Relaxed structures from a DFT study of these cases:
- a Ga dangling bond (backed by three N) with Ge in place of the Ga near the interface of Si3N4 on the polar faces of GaN
- a Ga dangling bond (backed by three N) near the interface of Si3N4 on the polar faces of GaN

They can include metastable forms and reference structures, such as a clean host or a free molecule. Learned potentials proposed many of the starting structures, and made any amorphous part.

A periodic cell (Ga74GeH20N146Si50, charge +2), relaxed in r2SCAN:
291
Lattice="11.4786 0 0 -0.4415 11.4701 0 -0.2932 -0.2245 23.9293" pbc="T T T"
H 7.224 10.304 0.028
N 10.158 1.233 0.447
N 0.031 6.63 0.548
N 9.183 4.405 0.691
N 6.99 1.968 0.813
N 3.837 2.714 0.849
N 0.76 3.567 0.844
N 6.128 4.982 0.77
N 2.166 8.858 0.835
N 10.536 9.636 0.783
N 4.301 11.093 0.79
N 1.685 0.434 0.86
N 3.054 5.775 0.878
N 8.301 7.355 0.928
N 5.261 8.08 0.897
N 7.412 10.405 1.015
Ga 8.738 2.501 1.244
Ga 10.131 7.839 1.34
Ga 9.227 10.973 1.305
Ga 6.526 0.274 1.448
Ga 0.398 1.681 1.357
Ga 5.688 3.175 1.408
Ga 10.948 4.878 1.417
Ga 4.751 6.263 1.41
Ga 1.78 7.03 1.36
Ga 0.837 10.181 1.381
Ga 3.373 0.902 1.458
Ga 2.579 4.084 1.465
Ga 7.844 5.561 1.457
Ga 3.915 9.339 1.492
Ga 6.996 8.614 1.555
N 0.351 1.741 3.345
N 8.794 2.506 3.272
N 10.964 4.833 3.342
N 10.102 7.845 3.309
N 9.216 10.936 3.294
N 6.53 0.195 3.411
N 3.472 0.947 3.42
N 5.649 3.261 3.378
N 2.567 4.001 3.416
N 7.872 5.549 3.383
N 4.812 6.317 3.388
N 1.689 7.088 3.354
N 3.907 9.363 3.418
N 0.81 10.121 3.367
N 7 8.611 3.465
Ga 7.012 1.998 3.943
Ga 1.675 0.449 3.972
Ga 10.084 1.234 3.978
Ga 3.898 2.736 4.022
Ga 0.796 3.513 3.985
Ga 9.207 4.268 3.974
Ga 6.1 5.032 4.012
Ga 3.022 5.808 3.97
Ga -0.057 6.603 4.008
Ga 8.349 7.333 4.008
Ga 5.229 8.081 4.049
Ga 2.118 8.858 4.008
Ga 10.522 9.643 3.96
Ga 7.456 10.424 3.994
Ga 4.343 11.154 4.05
N 7.006 1.987 5.931
N 9.21 4.274 5.936
N 3.019 5.804 5.95
N 10.519 9.642 5.931
N 1.681 0.453 5.974
N 10.083 1.219 5.954
N 3.898 2.741 5.996
N 0.803 3.513 5.953
N 6.112 5.032 5.964
N -0.071 6.582 5.965
N 8.338 7.342 5.959
N 5.226 8.09 5.994
N 2.127 8.868 5.968
N 7.454 10.409 5.957
N 4.342 11.155 6.017
Ga 6.572 0.209 6.571
Ga 3.442 0.96 6.584
Ga 0.362 1.739 6.588
Ga 8.762 2.494 6.573
Ga 5.681 3.247 6.568
Ga 2.565 4.03 6.576
Ga 10.971 4.791 6.58
Ga 7.881 5.553 6.555
Ga 4.781 6.295 6.591
Ga 1.706 7.079 6.582
Ga 10.096 7.873 6.591
Ga 7.003 8.621 6.567
Ga 3.89 9.353 6.589
Ga 0.797 10.132 6.584
Ga 9.212 10.906 6.598
N 8.755 2.497 8.538
N 5.673 3.237 8.544
N 10.989 4.788 8.543
N 7.874 5.562 8.502
N 1.714 7.083 8.536
N 6.992 8.626 8.523
N 3.887 9.341 8.55
N 6.561 0.196 8.556
N 3.444 0.957 8.621
N 0.368 1.738 8.584
N 2.567 4.02 8.563
N 4.784 6.281 8.551
N 10.103 7.899 8.551
N 0.804 10.123 8.577
N 9.212 10.904 8.574
Ga 1.642 0.424 9.145
Ga 3.907 2.783 9.115
Ga 9.201 4.303 9.121
Ga -0.06 6.598 9.131
Ga 8.33 7.349 9.115
Ga 5.239 8.07 9.134
Ga 4.361 11.106 9.07
Ga 10.068 1.223 9.186
Ga 7.001 1.982 9.178
Ga 0.819 3.521 9.233
Ga 6.13 5.022 9.155
Ga 3.01 5.806 9.195
Ga 2.127 8.846 9.214
Ga 7.448 10.387 9.186
Ga 10.531 9.665 9.278
N 9.191 4.34 11.048
N 8.336 7.374 11.034
N 10.067 1.235 11.134
N 6.122 4.965 11.117
N 3.006 5.777 11.147
N -0.061 6.633 11.054
N 5.238 8.051 11.076
N 4.268 11.102 11.109
N 1.724 0.409 11.237
N 6.997 1.964 11.152
N 3.889 2.68 11.212
N 0.822 3.521 11.244
N 2.142 8.825 11.177
N 7.411 10.4 11.166
N 10.559 9.747 11.325
Ge 3.448 0.918 11.352
Ga 8.786 2.57 11.698
Ga 10.944 4.877 11.658
Ga 7.867 5.621 11.725
Ga 4.793 6.247 11.716
Ga 10.084 7.887 11.736
Ga 6.997 8.581 11.709
Ga 6.512 0.188 11.751
Ga 5.708 3.211 11.817
Ga 1.667 7.033 11.821
Ga 3.911 9.227 11.783
Ga 0.317 1.738 11.863
Ga 9.124 10.995 11.884
Ga 2.554 4.075 11.968
Ga 0.91 10.034 12.058
H 0.278 1.444 13.383
N 8.958 2.942 13.548
N 6.073 0.085 13.568
N 10.795 5.197 13.586
N 8.08 5.77 13.637
N 5.011 6.109 13.605
N 9.998 7.816 13.627
N 6.986 8.284 13.593
N 1.402 7.126 13.737
N 4.063 8.686 13.749
N 2.965 4.263 13.805
N 9.025 -0.019 13.927
N 5.594 3.137 13.89
H -0.014 4.53 14.01
N 1.58 9.816 13.954
H 6.568 3.41 14.09
Si 9.154 4.569 14.09
Si 8.403 7.419 14.16
Si 5.505 7.611 14.209
H 4.257 9.617 14.15
Si -0.22 6.833 14.275
Si 4.562 4.665 14.378
H 0.468 2.644 14.471
Si 2.386 8.322 14.498
H 9.317 10.944 14.484
Si 6.959 11.168 14.625
Si 5.701 1.386 14.696
Si 8.881 1.707 14.716
N 0.562 3.404 15.144
N 7.32 1.37 15.327
Si 2.182 3.906 15.285
Si 0.904 10.593 15.259
N 1.548 0.8 15.496
N 10.681 10.645 15.672
N 3.387 2.736 15.842
N 9.209 4.313 15.752
N 4.684 0.482 15.917
N 10.134 1.832 15.899
N 5.698 7.647 15.911
N 8.472 7.858 15.858
N 6.583 10.167 15.921
N -0.386 6.785 16.016
N 4.712 4.839 16.097
Si 10.629 3.459 16.183
N 2.81 8.033 16.171
Si -0.079 0.798 16.295
Si 3.034 1.18 16.295
H 9.036 5.094 16.374
N 1.957 5.259 16.394
Si 7.044 8.584 16.455
Si 9.806 7.578 16.907
Si 4.38 7.923 16.912
N 1.293 10.014 16.889
Si 5.281 10.859 16.943
Si 4.546 3.348 17
H 6.476 2.111 17.126
Si 3.444 5.398 17.217
Si 0.504 5.751 17.163
Si -0.361 10.188 17.3
N 4.245 9.577 17.524
N 11.087 4.207 17.618
Si 2.511 9.161 17.618
N 5.705 2.377 17.74
H 6.818 6.037 17.84
N 2.591 1.354 17.93
N 10.301 8.911 17.941
N -0.13 0.308 18.004
N 9.402 6.423 18.091
N 4.066 6.699 18.111
N 6.851 0.119 18.181
N 3.488 3.999 18.198
N 7.085 8.77 18.159
H 2.058 0.607 18.351
N 0.611 6.748 18.59
H 8.726 2.138 18.712
Si 7.93 5.982 18.803
Si 7.375 10.361 18.894
Si 2.676 2.727 18.95
N 9.658 2.2 19.111
Si 10.068 3.881 19.061
Si 5.905 1.271 19.175
N 8.362 4.417 19.344
N 2.111 8.848 19.342
Si 10.371 0.68 19.425
Si 10.572 6.507 19.38
N 8.985 10.67 19.501
Si 6.507 8.121 19.731
Si 10.113 9.291 19.651
Si 4.283 6.272 19.842
N 4.979 -0.079 19.96
N 1.31 3.023 19.978
Si 1.609 7.264 19.952
N 3.839 2.284 20.108
N 10.939 4.973 20.079
N 5.431 4.893 20.171
N 2.57 5.856 20.277
N 7.503 6.855 20.252
N 9.901 7.765 20.32
N 4.899 7.919 20.281
N 6.646 9.75 20.328
N 6.413 2.465 20.386
Si 7.122 4.032 20.448
N 2.145 0.317 20.51
Si 1.133 4.65 20.624
N -0.025 9.886 20.601
Si 1.72 10.062 20.593
Si 3.779 0.73 20.806
Si 4.904 3.36 20.767
Si 4.783 9.727 20.818
N 10.992 0.931 21.14
Si 1.133 1.592 21.065
H -0.387 10.696 21.12
Si 8.698 7.368 21.478
H 0.165 8.229 21.525
N 0.707 7.365 21.566
N 3.138 9.873 21.686
Si 7.265 10.091 21.928
N 8.365 0.283 22.147
N 7.363 4.303 22.184
N 0.779 4.827 22.331
N 8.211 8.742 22.329
N 4.514 3.634 22.421
N 9.551 6.023 22.367
N 5.532 10.141 22.416
H 7.559 0.83 22.474
N 4.079 0.937 22.481
Si 9.803 1.258 22.5
N 1.675 2.294 22.549
N 10.121 3.032 22.524
H 5.489 6.121 22.571
Si -0.16 6.235 22.653
Si 8.97 4.395 22.841
Si 5.784 4.724 22.948
Si 0.381 3.35 23.049
Si 4.052 10.824 22.968
Si 3.427 2.402 23.055
H 1.932 8.633 23.742
H 10.172 9.394 23.691
H 7.951 7.285 23.846
H 5.006 7.911 23.806

A periodic cell (Ga74GeH20N146Si50, charge +1, net moment 1 μB), relaxed in r2SCAN:
291
Lattice="11.4786 0 0 -0.4415 11.4701 0 -0.2932 -0.2245 23.9293" pbc="T T T"
H 7.236 10.299 0.023
N 10.159 1.232 0.443
N 0.032 6.629 0.544
N 9.183 4.405 0.687
N 1.684 0.432 0.845
N 6.991 1.966 0.8
N 3.838 2.714 0.842
N 0.761 3.566 0.837
N 6.13 4.981 0.766
N 2.166 8.856 0.83
N 10.537 9.635 0.781
N 4.301 11.092 0.783
N 3.056 5.776 0.867
N 8.302 7.355 0.926
N 5.263 8.078 0.893
N 7.415 10.403 1.011
Ga 8.737 2.499 1.246
Ga 10.133 7.839 1.343
Ga 9.23 10.972 1.31
Ga 6.528 0.273 1.445
Ga 0.4 1.679 1.355
Ga 5.69 3.172 1.406
Ga 10.949 4.875 1.417
Ga 4.751 6.262 1.412
Ga 1.782 7.029 1.362
Ga 0.839 10.181 1.38
Ga 3.372 0.901 1.453
Ga 2.581 4.085 1.463
Ga 7.844 5.56 1.458
Ga 3.915 9.337 1.488
Ga 6.997 8.613 1.556
N 0.352 1.741 3.336
N 8.793 2.504 3.269
N 10.964 4.831 3.34
N 10.103 7.844 3.309
N 9.217 10.936 3.294
N 6.531 0.196 3.402
N 3.471 0.946 3.407
N 5.652 3.26 3.37
N 2.567 4.001 3.408
N 7.872 5.548 3.381
N 4.812 6.315 3.386
N 1.69 7.087 3.352
N 3.907 9.362 3.41
N 0.811 10.12 3.359
N 7 8.611 3.463
Ga 1.676 0.448 3.975
Ga 10.087 1.235 3.983
Ga 7.01 1.995 3.952
Ga 3.898 2.734 4.02
Ga 0.799 3.509 3.99
Ga 9.208 4.266 3.977
Ga 6.1 5.029 4.016
Ga 3.022 5.805 3.977
Ga -0.055 6.601 4.011
Ga 8.349 7.333 4.012
Ga 2.119 8.859 4.013
Ga 10.526 9.644 3.966
Ga 7.454 10.425 3.999
Ga 4.343 11.154 4.047
Ga 5.227 8.081 4.053
N 7.003 1.985 5.932
N 9.211 4.273 5.934
N 3.018 5.801 5.949
N 10.522 9.643 5.932
N 1.681 0.453 5.957
N 10.087 1.22 5.953
N 3.899 2.741 5.978
N 0.805 3.509 5.953
N 6.111 5.029 5.963
N -0.07 6.58 5.962
N 8.339 7.341 5.958
N 5.223 8.092 5.992
N 2.127 8.87 5.968
N 7.45 10.411 5.957
N 4.341 11.154 5.998
Ga 6.559 0.206 6.587
Ga 3.442 0.961 6.592
Ga 0.371 1.731 6.605
Ga 8.76 2.491 6.578
Ga 5.671 3.242 6.582
Ga 2.572 4.021 6.59
Ga 10.975 4.787 6.584
Ga 7.88 5.55 6.558
Ga 4.78 6.296 6.594
Ga 1.708 7.081 6.586
Ga 10.098 7.874 6.594
Ga 7.001 8.622 6.57
Ga 3.891 9.365 6.602
Ga 0.802 10.142 6.601
Ga 9.211 10.907 6.602
N 8.755 2.494 8.536
N 5.66 3.232 8.548
N 10.989 4.786 8.542
N 7.873 5.561 8.501
N 4.784 6.285 8.548
N 1.715 7.082 8.534
N 10.104 7.9 8.549
N 6.992 8.625 8.52
N 6.543 0.193 8.562
N 3.441 0.959 8.562
N 0.381 1.727 8.59
N 2.575 4.01 8.564
N 3.888 9.355 8.553
N 0.81 10.138 8.583
N 9.208 10.905 8.57
Ga 9.201 4.299 9.122
Ga -0.058 6.597 9.132
Ga 8.329 7.35 9.115
Ga 5.232 8.078 9.133
Ga 4.318 11.139 9.135
Ga 1.695 0.436 9.218
Ga 10.079 1.223 9.185
Ga 6.994 1.978 9.18
Ga 3.893 2.738 9.178
Ga 0.825 3.512 9.234
Ga 6.123 5.015 9.153
Ga 3.011 5.796 9.193
Ga 2.128 8.851 9.213
Ga 7.438 10.393 9.184
Ga 10.538 9.673 9.274
N 9.193 4.339 11.048
N 8.337 7.373 11.032
N 10.066 1.236 11.13
N 6.125 4.97 11.112
N 3.005 5.782 11.143
N -0.061 6.631 11.053
N 5.238 8.051 11.074
N 4.249 11.116 11.113
N 1.737 0.418 11.233
N 6.994 1.962 11.152
N 3.881 2.685 11.19
N 0.824 3.52 11.241
N 2.142 8.824 11.175
N 7.411 10.399 11.161
N 10.553 9.744 11.316
Ga 6.484 0.175 11.729
Ga 8.78 2.565 11.694
Ga 10.952 4.869 11.652
Ga 7.865 5.618 11.717
Ga 4.792 6.25 11.707
Ga 10.086 7.89 11.729
Ga 6.995 8.583 11.701
Ge 3.457 0.926 11.827
Ga 0.337 1.717 11.849
Ga 5.679 3.207 11.787
Ga 1.671 7.037 11.815
Ga 3.918 9.259 11.761
Ga 2.58 4.055 11.941
Ga 9.121 10.996 11.869
Ga 0.916 10.068 12.023
H 0.246 1.47 13.379
N 8.956 2.944 13.545
N 6.091 0.068 13.562
N 10.794 5.198 13.582
N 8.08 5.771 13.632
N 5.013 6.107 13.6
N 9.997 7.816 13.624
N 6.986 8.284 13.59
N 1.403 7.123 13.735
N 4.062 8.685 13.741
N 2.963 4.268 13.797
N 9.03 -0.016 13.925
N 5.591 3.132 13.882
N 1.572 9.812 13.949
H -0.013 4.533 14.001
H 6.567 3.403 14.073
Si 9.154 4.569 14.082
H 4.257 9.618 14.138
Si 8.402 7.418 14.15
Si 5.501 7.612 14.198
Si -0.218 6.834 14.266
Si 4.562 4.659 14.366
H 0.464 2.652 14.456
Si 2.385 8.326 14.484
H 9.325 10.95 14.477
Si 6.966 11.168 14.618
Si 5.693 1.376 14.664
Si 8.875 1.707 14.71
N 0.562 3.402 15.142
N 7.313 1.37 15.319
Si 2.182 3.907 15.271
Si 0.902 10.593 15.25
N 1.543 0.8 15.495
N 9.21 4.317 15.747
N 10.679 10.646 15.67
N 3.382 2.738 15.84
N 4.682 0.48 15.906
N 10.128 1.833 15.9
N 5.697 7.647 15.905
N 8.471 7.856 15.854
N 6.588 10.168 15.919
N -0.385 6.786 16.012
N 4.713 4.837 16.09
Si 10.627 3.46 16.174
N 2.809 8.035 16.166
Si -0.081 0.8 16.287
Si 3.034 1.179 16.282
H 9.043 5.102 16.364
N 1.957 5.258 16.39
Si 7.043 8.583 16.445
Si 9.807 7.579 16.899
Si 4.379 7.925 16.902
N 1.292 10.018 16.887
Si 5.28 10.861 16.929
Si 4.544 3.346 16.989
H 6.463 2.097 17.105
Si 3.447 5.397 17.207
Si 0.505 5.752 17.154
Si -0.361 10.19 17.295
N 4.247 9.578 17.52
N 11.085 4.207 17.612
Si 2.512 9.162 17.607
N 5.704 2.374 17.731
H 6.816 6.039 17.837
N 2.596 1.352 17.923
N 10.303 8.911 17.936
N -0.133 0.309 18.001
N 9.401 6.426 18.086
N 4.066 6.699 18.103
N 6.853 0.119 18.174
N 3.492 4 18.194
N 7.087 8.768 18.153
H 2.061 0.606 18.341
N 0.61 6.747 18.586
H 8.737 2.135 18.676
Si 7.93 5.984 18.797
Si 2.676 2.727 18.94
Si 7.375 10.36 18.885
N 9.654 2.201 19.11
Si 10.067 3.882 19.053
Si 5.909 1.272 19.164
N 8.36 4.418 19.337
N 2.111 8.847 19.336
Si 10.37 0.68 19.419
Si 10.571 6.507 19.373
N 8.984 10.67 19.498
Si 10.113 9.292 19.644
Si 6.507 8.121 19.723
Si 4.282 6.272 19.831
Si 1.609 7.264 19.945
N 4.979 -0.075 19.953
N 1.307 3.023 19.969
N 3.832 2.288 20.108
N 10.936 4.972 20.074
N 5.431 4.895 20.166
N 7.503 6.856 20.247
N 2.57 5.856 20.272
N 9.902 7.766 20.316
N 4.899 7.92 20.274
N 6.645 9.75 20.32
N 6.41 2.467 20.378
Si 7.121 4.033 20.442
N 2.145 0.317 20.505
Si 1.131 4.65 20.617
N -0.025 9.886 20.596
Si 1.72 10.061 20.586
Si 3.779 0.732 20.799
Si 4.902 3.362 20.76
Si 4.783 9.73 20.809
N 10.992 0.933 21.134
Si 1.132 1.593 21.058
H -0.386 10.697 21.114
Si 8.698 7.368 21.473
H 0.166 8.229 21.522
N 0.707 7.365 21.562
N 3.139 9.873 21.679
Si 7.264 10.091 21.921
N 8.365 0.283 22.144
N 7.364 4.303 22.178
N 0.778 4.827 22.324
N 8.21 8.743 22.323
N 4.515 3.634 22.415
N 9.55 6.023 22.363
N 5.532 10.143 22.408
H 7.562 0.826 22.485
N 4.079 0.937 22.474
Si 9.804 1.257 22.499
N 1.676 2.296 22.541
N 10.122 3.032 22.52
H 5.492 6.12 22.566
Si -0.16 6.235 22.65
Si 8.97 4.395 22.839
Si 5.786 4.723 22.945
Si 3.428 2.403 23.05
Si 0.381 3.349 23.044
Si 4.052 10.824 22.962
H 1.931 8.629 23.737
H 10.171 9.393 23.688
H 7.954 7.284 23.844
H 5.009 7.908 23.803

A periodic cell (Ga74GeH20N146Si50, charge +2), relaxed in HSE06:
291
Lattice="11.4786 0 0 -0.4415 11.4701 0 -0.2932 -0.2245 23.9293" pbc="T T T"
H 7.225 10.303 0.029
N 10.16 1.233 0.447
N 0.028 6.631 0.541
N 9.183 4.406 0.687
N 6.992 1.967 0.836
N 3.839 2.714 0.846
N 0.761 3.567 0.841
N 6.129 4.982 0.767
N 2.165 8.858 0.844
N 10.537 9.636 0.792
N 4.303 11.09 0.785
N 1.686 0.434 0.882
N 3.053 5.775 0.899
N 8.303 7.357 0.93
N 5.262 8.079 0.905
N 7.412 10.403 1.015
Ga 8.74 2.502 1.245
Ga 10.132 7.839 1.344
Ga 9.227 10.972 1.308
Ga 0.399 1.683 1.359
Ga 5.688 3.177 1.41
Ga 10.95 4.878 1.411
Ga 4.753 6.262 1.414
Ga 1.777 7.03 1.362
Ga 0.837 10.181 1.392
Ga 6.527 0.27 1.452
Ga 3.379 0.902 1.457
Ga 2.579 4.08 1.467
Ga 7.844 5.561 1.453
Ga 3.916 9.338 1.495
Ga 6.998 8.613 1.559
N 0.351 1.742 3.348
N 8.797 2.506 3.274
N 10.964 4.833 3.339
N 10.102 7.844 3.313
N 9.216 10.936 3.297
N 6.53 0.192 3.415
N 3.475 0.946 3.423
N 5.649 3.262 3.381
N 2.568 3.997 3.419
N 7.873 5.548 3.381
N 4.815 6.316 3.392
N 1.687 7.088 3.357
N 3.909 9.363 3.422
N 0.81 10.12 3.376
N 7.002 8.61 3.468
Ga 7.013 1.997 3.939
Ga 1.677 0.45 3.97
Ga 10.084 1.234 3.98
Ga 3.899 2.734 4.025
Ga 0.796 3.513 3.986
Ga 9.209 4.268 3.973
Ga 6.103 5.032 4.013
Ga 3.022 5.807 3.966
Ga -0.057 6.601 4.009
Ga 8.35 7.331 4.01
Ga 2.119 8.856 4.011
Ga 10.521 9.642 3.964
Ga 7.457 10.422 3.997
Ga 5.231 8.08 4.051
Ga 4.344 11.153 4.054
N 7.007 1.986 5.93
N 9.211 4.274 5.936
N 3.02 5.803 5.948
N 10.518 9.64 5.934
N 1.684 0.453 5.979
N 10.084 1.217 5.956
N 3.899 2.739 6.002
N 0.802 3.513 5.954
N 6.113 5.031 5.965
N -0.071 6.58 5.966
N 8.339 7.34 5.961
N 5.227 8.088 5.996
N 2.128 8.866 5.97
N 7.455 10.407 5.961
N 4.342 11.154 6.024
Ga 6.575 0.208 6.571
Ga 3.444 0.959 6.589
Ga 0.362 1.738 6.587
Ga 8.762 2.494 6.572
Ga 5.684 3.245 6.567
Ga 2.565 4.03 6.574
Ga 10.971 4.79 6.58
Ga 7.882 5.551 6.556
Ga 4.782 6.293 6.59
Ga 1.706 7.077 6.582
Ga 10.096 7.871 6.592
Ga 7.003 8.619 6.569
Ga 3.891 9.35 6.59
Ga 0.797 10.13 6.583
Ga 9.213 10.905 6.601
N 8.755 2.496 8.538
N 5.675 3.236 8.543
N 10.988 4.787 8.544
N 7.875 5.561 8.504
N 1.714 7.082 8.537
N 6.992 8.624 8.526
N 6.565 0.194 8.556
N 3.446 0.955 8.646
N 0.366 1.738 8.582
N 2.567 4.021 8.56
N 4.785 6.279 8.552
N 10.102 7.896 8.553
N 3.888 9.337 8.55
N 0.803 10.119 8.575
N 9.213 10.902 8.577
Ga 1.633 0.419 9.142
Ga 3.91 2.791 9.113
Ga 9.201 4.301 9.121
Ga -0.06 6.596 9.132
Ga 8.33 7.347 9.117
Ga 5.239 8.066 9.135
Ga 4.37 11.097 9.071
Ga 10.067 1.223 9.185
Ga 7.001 1.98 9.178
Ga 0.82 3.52 9.229
Ga 6.131 5.021 9.156
Ga 3.01 5.805 9.195
Ga 2.127 8.845 9.212
Ga 7.45 10.385 9.189
Ga 10.531 9.661 9.279
N 9.193 4.337 11.049
N 8.335 7.371 11.035
N 10.069 1.234 11.133
N 6.122 4.96 11.118
N 3.006 5.776 11.148
N -0.062 6.631 11.056
N 5.238 8.048 11.079
N 4.271 11.099 11.11
N 1.728 0.407 11.227
N 6.997 1.962 11.152
N 3.89 2.676 11.207
N 0.825 3.522 11.238
N 2.143 8.824 11.177
N 7.412 10.398 11.171
Ge 3.45 0.916 11.294
N 10.559 9.745 11.327
Ga 8.786 2.567 11.698
Ga 10.945 4.874 11.657
Ga 7.868 5.617 11.725
Ga 4.795 6.243 11.718
Ga 10.082 7.884 11.738
Ga 6.997 8.577 11.712
Ga 6.512 0.188 11.754
Ga 5.706 3.207 11.817
Ga 1.665 7.034 11.822
Ga 3.91 9.224 11.783
Ga 0.323 1.737 11.852
Ga 9.125 10.995 11.882
Ga 2.556 4.072 11.966
Ga 0.913 10.036 12.055
H 0.295 1.444 13.378
N 8.958 2.941 13.546
N 6.08 0.096 13.573
N 10.799 5.191 13.587
N 8.083 5.763 13.635
N 5.013 6.097 13.607
N 9.992 7.806 13.628
N 6.982 8.271 13.595
N 1.394 7.131 13.737
N 4.059 8.677 13.748
N 2.961 4.262 13.805
N 9.025 -0.011 13.933
N 5.59 3.132 13.895
H -0.016 4.525 14.015
N 1.578 9.816 13.954
H 6.56 3.409 14.095
Si 9.16 4.566 14.086
Si 8.399 7.408 14.162
Si 5.502 7.601 14.209
H 4.257 9.603 14.153
Si -0.225 6.828 14.275
Si 4.554 4.657 14.383
H 0.477 2.64 14.485
Si 2.381 8.323 14.498
H 9.316 10.957 14.491
Si 6.96 11.18 14.631
Si 5.703 1.392 14.701
Si 8.884 1.712 14.721
N 0.567 3.404 15.151
N 7.323 1.375 15.333
Si 2.184 3.912 15.291
Si 0.908 10.594 15.262
N 1.553 0.8 15.5
N 9.214 4.309 15.747
N 10.687 10.652 15.671
N 3.388 2.742 15.842
N 4.686 0.492 15.916
N 10.143 1.835 15.897
N 5.695 7.647 15.91
N 8.467 7.854 15.859
N 6.581 10.171 15.92
N -0.392 6.781 16.014
N 4.701 4.84 16.101
Si 10.632 3.461 16.182
N 2.809 8.035 16.171
Si -0.071 0.8 16.294
Si 3.037 1.186 16.297
H 9.037 5.085 16.37
N 1.951 5.261 16.401
Si 7.04 8.586 16.449
Si 9.804 7.576 16.906
Si 4.38 7.927 16.91
N 1.292 10.014 16.887
Si 5.281 10.864 16.941
Si 4.538 3.351 17.003
H 6.46 2.1 17.124
Si 3.437 5.402 17.22
Si 0.493 5.752 17.164
Si -0.362 10.19 17.298
N 4.241 9.58 17.515
N 11.081 4.213 17.617
Si 2.511 9.159 17.611
N 5.692 2.372 17.738
H 6.818 6.046 17.847
N 2.587 1.364 17.928
N 10.299 8.911 17.934
N -0.129 0.308 18.002
N 9.405 6.422 18.093
N 4.062 6.704 18.11
N 6.838 0.123 18.181
N 3.489 4.005 18.205
N 7.08 8.776 18.155
H 2.055 0.617 18.348
N 0.607 6.752 18.586
H 8.72 2.15 18.757
Si 7.934 5.987 18.806
Si 7.369 10.367 18.888
Si 2.682 2.728 18.954
N 9.668 2.209 19.109
Si 10.07 3.89 19.059
Si 5.887 1.28 19.174
N 8.364 4.424 19.349
N 2.113 8.847 19.335
Si 10.375 0.684 19.423
Si 10.574 6.513 19.382
N 8.983 10.676 19.491
Si 10.109 9.297 19.64
Si 6.507 8.125 19.725
Si 4.282 6.276 19.837
Si 1.606 7.265 19.942
N 4.98 -0.081 19.96
N 1.321 3.03 19.984
N 3.854 2.273 20.099
N 10.945 4.978 20.078
N 5.429 4.898 20.181
N 2.568 5.862 20.272
N 7.502 6.859 20.251
N 9.896 7.774 20.317
N 4.899 7.925 20.274
N 6.646 9.752 20.323
N 6.414 2.475 20.379
Si 7.117 4.045 20.448
N 2.144 0.321 20.503
Si 1.137 4.659 20.623
N -0.023 9.891 20.582
Si 1.721 10.064 20.58
Si 3.778 0.72 20.808
Si 4.907 3.357 20.767
Si 4.786 9.734 20.811
N 10.996 0.933 21.14
Si 1.136 1.598 21.063
H -0.383 10.7 21.102
N 0.696 7.361 21.547
Si 8.695 7.372 21.474
H 0.149 8.219 21.497
N 3.141 9.887 21.673
Si 7.268 10.089 21.923
N 8.374 0.277 22.15
N 7.363 4.305 22.182
N 0.779 4.828 22.329
N 8.204 8.74 22.328
N 4.515 3.628 22.418
N 9.547 6.024 22.361
N 5.533 10.144 22.407
H 7.565 0.829 22.451
N 4.075 0.936 22.481
Si 9.809 1.256 22.504
N 1.677 2.296 22.548
N 10.123 3.031 22.527
H 5.481 6.117 22.569
Si -0.167 6.232 22.642
Si 8.971 4.395 22.84
Si 5.783 4.72 22.943
Si 0.379 3.35 23.046
Si 4.055 10.825 22.961
Si 3.426 2.401 23.053
H 10.177 9.395 23.702
H 7.958 7.291 23.85
H 5.008 7.909 23.816
H 1.929 8.638 23.753
